ScIn2GaO6 [R3] by DFT (r2SCAN) => formation energy per atom -2.4 eV per atom
monoclinic GaAlIn2N4 [Pm] by PET-OMat-S (machine-learned potential) => formation energy per atom -0.4 eV per atom
hexagonal InN (indium(III) nitride) [P-6m2] by rev-vdW-DF2 => formation energy per atom 0.5 eV per atom [lab value: InN (P63mc): formation enthalpy -4.8 kcal/mol (298 K)]
tetragonal V2PrLaO6 [P4/mmm] by DFT (PBE) => formation energy per atom -2.8 eV per atom
Cd3S2Se [P3m1] by SevenNet-l3i5 (machine-learned potential) => formation energy per atom -0.6 eV per atom
monoclinic Pb5Mg3Se2Te6 [Cm] by r²SCAN+rVV10 (remark: doubtful: it includes the strain energy of another functional's geometry) => formation energy per atom -0.7 eV per atom
rhombohedral ScB2N3 [R32] by DFT (LDA) (remark: doubtful: it includes the strain energy of another functional's geometry) => formation energy per atom -1.2 eV per atom
rhombohedral YCl (yttrium monochloride) [R-3m] by DFT (LDA) (remark: doubtful: it includes the strain energy of another functional's geometry) => formation energy per atom -1.6 eV per atom
orthorhombic Al3In3Lu2 [Pmm2] by DFT (PBE) => formation energy per atom -0.3 eV per atom
monoclinic CuCsH4SO5 [Cm] by MACE-MPA-0 (machine-learned potential) => formation energy per atom -1.3 eV per atom
tetragonal Pb2NaCsI6 [P4/mmm] by DFT (PBE) (remark: doubtful: it includes the strain energy of another functional's geometry) => formation energy per atom -1.0 eV per atom
V13Cu3 [P4/mmm] by MACE-MPA-0 (machine-learned potential) => formation energy per atom 0.1 eV per atom
orthorhombic NbHf2TiSi4 [Pmmm] by PET-OMat-S (machine-learned potential) => formation energy per atom -0.4 eV per atom
tetragonal NbRb3O8 [I-42m] by r²SCAN+D3(BJ) (remark: doubtful: it includes the strain energy of another functional's geometry) => formation energy per atom -1.6 eV per atom
orthorhombic NbTaAl2O8 [Immm] by DFT (PBEsol) => formation energy per atom -2.9 eV per atom
trigonal Ga3InTe4 [P3m1] by PBE+D3(BJ) => formation energy per atom -0.3 eV per atom
rhombohedral Ga3In3K2 [R3m] by PBE+D3 (remark: doubtful: it includes the strain energy of another functional's geometry) => formation energy per atom 0.0 eV per atom
B2 AlPd [Pm-3m] by DFT (PBEsol) => formation energy per atom -0.9 eV per atom [lab value: AlPd (phase not stated): formation enthalpy -39 kcal/mol (298 K)]
MoReTe4 [P-6m2] by rSCAN (remark: doubtful: it includes the strain energy of another functional's geometry) => formation energy per atom -0.1 eV per atom
PtNiGe [Pm] by PET-OMat-S (machine-learned potential) => formation energy per atom -0.3 eV per atom
monoclinic In3P2As [Cm] by DFT (LDA) (remark: doubtful: it includes the strain energy of another functional's geometry) => formation energy per atom -0.2 eV per atom
tetragonal Cd5S2Se2Te [I-4m2] by DFT (PBEsol) => formation energy per atom -0.5 eV per atom
hexagonal NbP (niobium phosphide) [P6_3/mmc], starting from the wurtzite structure by MACE-MPA-0 (machine-learned potential) => formation energy per atom -0.6 eV per atom
rhombohedral InCuC2O6 [R-3] by revPBE (remark: doubtful: it includes the strain energy of another functional's geometry) => formation energy per atom -1.2 eV per atom